Calculations on orthorhombic PdNiSi$_2$ (space group Pmm2, No. 25) with PBE yield an E$_f$ of -0.44 eV/atom.

With PBEsol, we obtain for tetragonal NbAs (niobium arsenide) (space group I4$_1$md, No. 109) (+3.6% uniaxial strain parallel to [001]) (remark: doubtful: the k-mesh, or the interpolation on it, may be too coarse) a lowest zone-center optical phonon frequency (negative if imaginary) of 145.1 cm⁻¹.